Calculated properties

When Ca2Pd3 [P4/mbm] is calculated with HSE (remark: doubtful), the DOS within ~0.2 eV of EF is 0.260 states/eV per atom.
We ran GGA-PBEsol on a (001)-oriented surface of CoNi2Al2 [I4/mmm, No. 139] (d_slab = 21.5 Å) and found that its work function Φ is 4.88 eV.
We ran LDA on a (100)-oriented surface of SrZnO2 [Pnma, No. 62] (d_slab = 11.6 Å) (remark: doubtful: the cells may differ in a second way, such as a distortion that only some of them made, so their differences needn't come from the stated change) and found that its conduction band minimum below the vacuum level is 3.73 eV.
We ran vdW-DF-C09 on a (11-20) film of TaNi2P2 (about 15 Å thick (on the ordered crystal's own axes), with Ru for the outermost Ni) and found that its theoretical band gap Eg is 0.00 eV.
When a (010)-oriented surface of ordered CdSe0.5Te0.5 [Pmc2_1, No. 26] (d_slab = 7.7 Å) is calculated with BLYP, the valence band maximum below the vacuum level is 5.03 eV.
We ran HSE on O substituting for F in ordered ReO3-type FeZrF6 (16.7% O-doped) and found that its net spin magnetisation per cell is 5 μB and its largest atomic spin magnetic moment is 4.129 μB.
When Pb6S2TeSe3 [C2, No. 5] is calculated with BEEF-vdW (remark: doubtful), the reciprocal of the direction-averaged inverse hole effective mass is 0.140 m0.
When a neutral Fe vacancy (site 4 of 5) in Fe5Co5PtNi [Imm2] (24-atom cell, from the pure elements) is calculated with PET-OMat-S (machine-learned potential), the defect formation energy is 1.78 eV.
When a (010)-oriented surface of La3Pd3Ge [Imm2, No. 44] (d_slab = 6.5 Å) is calculated with GGA-PBEsol, the DOS within ~0.2 eV of EF is 0.710 states/eV per atom.
We ran HSE on a neutral Zr-on-Zn antisite (site 1 of 4) in HfZr3Zn8 [P3m1] (36-atom cell) and found that its DOS within ~0.4 eV of EF is 0.713 states/eV per atom.
When a sheet of ZrSSe [P2/m] (4 layers) is calculated with vdW-DF3-opt2, the valence band maximum below the vacuum level is 6.04 eV.
When the (100) surface of LaNi2GeN [Cmcm] (7.3 Å film) is calculated with HSE, the theoretical band gap Eg is 0.00 eV.
When Bi substituting for Sn in CdSnO3 [P2_1/m, No. 11] (on 1 of 6 sublattice sites) is calculated with OFR2 (remark: doubtful: the moment doesn't fit the electron count, so bands are partly filled on this k-mesh), the theoretical largest spacing between adjacent energy levels near the Fermi level is 0.618 eV and the theoretical E_LUMO − E_HOMO is 0.000 eV. Measurements on undoped CdSnO3 (perovskite) find a band gap of 3.0 eV.
We ran PET-OMat-S (machine-learned potential) on the (010) surface of ZrTa2C3 [C2/c] (4.8 Å film) and found that its specific surface energy is 2.89 J/m2.
When a (110)-oriented surface of BaAg3Sb2 [C2/m, No. 12] (d_slab = 13.2 Å) is calculated with r²SCAN, the specific surface energy is 0.59 J/m2.
When a neutral Au-on-Al antisite (site 2 of 3) in Sr2MgAu3Al4 [P-4m2] (30-atom cell) is calculated with mBEEF, the DOS within ~0.4 eV of EF is 0.476 states/eV per atom.
When a (110) film of MgC2 (about 14 Å thick) is calculated with HSEsol, the valence band maximum below the vacuum level is 7.27 eV.
We ran GGA-PBEsol on a (110)-oriented surface of HfTi2Sb [Cmcm, No. 63] (d_slab = 7.6 Å) and found that its work function Φ is 3.71 eV.
When the (100) surface of BaIrSnGe [P4/nmm] (10.5 Å film) is calculated with HSE, the DOS within ~0.2 eV of EF is 0.345 states/eV per atom.
When a neutral vacant N site (site 1 of 3) in InAl2N3 [Cc, No. 9] (36-atom simulation cell) is calculated with r²SCAN, the theoretical largest spacing between adjacent energy levels near the Fermi level is 2.551 eV and the theoretical E_LUMO − E_HOMO is 0.000 eV.
When a (100)-oriented surface of NaMg2InSe4 [I-42m, No. 121] (d_slab = 15.6 Å) is calculated with BEEF-vdW, the conduction band minimum below the vacuum level is 4.54 eV.
We ran EAM (force field) on Fe4CoPd2Ni [P4mm, No. 99] (remark: doubtful: it relaxed to a cell whose proportions differ from the given one's by over 8%) and found that its volume is 12.4 Å3/atom.
When Zn substituting for Tl in MgTlF3 [Pm-3m] (1 in 8) is calculated with r²SCAN0, the theoretical E_LUMO − E_HOMO is 3.041 eV, the net spin magnetisation per cell is 1 μB and the largest atomic spin magnetic moment is 0.352 μB.
We ran HSE on the (001) surface of Ta2Cr [I4/mmm] (4.8 Å film) (remark: doubtful) and found that its work function Φ is 3.65 eV.
We ran HISS on a (001)-oriented surface of BaCu2HfSe4 [I222, No. 23] (d_slab = 12.7 Å) and found that its conduction band minimum below the vacuum level is 3.08 eV.
When the (100) surface of PtNi3 [I4/mmm] (3.6 Å film) is calculated with r²SCAN+rVV10, the work function Φ is 5.25 eV.
When a (100)-oriented surface of Hf3Sb [I-4, No. 82] (d_slab = 11.1 Å) is calculated with GGA-PBEsol, the DOS within ~0.2 eV of EF is 0.783 states/eV per atom.
When a (110)-oriented surface of MoP [I4_1md, No. 109] (d_slab = 6.8 Å) is calculated with r²SCAN+SOC, the DOS within ~0.2 eV of EF is 0.762 states/eV per atom.
We ran LDA on a (110)-oriented surface of Y2NiZn [Fm-3m, No. 225] (d_slab = 12.1 Å) and found that its work function Φ is 2.77 eV.
We ran GGA-PBEsol on Co4PtNi8 [C2/m, No. 12] and found that its DOS within ~0.4 eV of EF is 1.270 states/eV per atom, its spin polarization near EF is -63.40 %, its isotropic shear modulus μ (Hill approximation) is 111.7 GPa, its E_VRH is 289.6 GPa, its largest atomic spin magnetic moment is 1.752 μB and its isotropic Poisson ratio (VRH) is 0.296.
We ran r²SCAN on H substituting for O in scrutinyite (PbO2) (on 1 of 16 sublattice sites) and found that its a-axis length is 5.070 Å, its cell length b is 5.991 Å, its unit-cell edge length c is 5.502 Å, its average distance from the dopant site to its 3 nearest neighbors is 2.296 Å and its volume change per atom is 1.620 %.
When Ba2CaFeO6 [Fm-3m, No. 225] is calculated with GGA-PBEsol, the compression modulus is 120 GPa.